Calculated properties

We ran optB88-vdW//rev-vdW-DF2 on CH₃CH₂I on the (111) surface of iridium precovered with 4.8 iodine atoms per nm² (supercell area of 1.03 nm²) (remark: the same calculation in rev-vdW-DF2 missed its lab check on clean surfaces) and found that its ΔE_ads (negative for stable adsorption) is -0.68 eV and its adsorption energy relative to that on the clean surface (positive = destabilized) is 0.45 eV. When the CO adsorbate on the RhAl(110) slab with mixed Al–Rh termination and a pre-existing Cl adlayer of 4.0 atoms/nm² (supercell area of 1.01 nm²) is calculated with rev-vdW-DF2 (remark: this method missed its lab check on clean surfaces), the ΔE_ads (negative for stable adsorption) is -1.73 eV and the adsorption energy relative to that on the clean surface (positive = destabilized) is 0.15 eV. We ran r2SCAN+rVV10//rev-vdW-DF2 on atomic Cl adsorbed on Si-terminated PtSi(011) (axes b < a < c) precovered with 17.7 Pt per nm² (1.58 nm² cell) (remark: the same calculation in rev-vdW-DF2 missed its lab check on clean surfaces) and found that its ΔE_ads (negative for stable adsorption) is -3.20 eV and its adsorption energy relative to that on the clean surface (positive = destabilized) is 0.81 eV. We ran rev-vdW-DF2 on Co(CO)₄* on Al/Co-terminated CoAl(110) precovered with 14.3 Al*/nm² (supercell area of 0.91 nm²) (remark: this method missed its lab check on clean surfaces) and found that its ΔE_ads (negative for stable adsorption) is -2.50 eV.